Calculated properties

DFT (PBEsol) gives As substituting for Te (next to 3 Cd and 1 Mg) in MgCdTe2 (P3m1) (1 in 18) a substitution energy E_sub of 1.64 eV.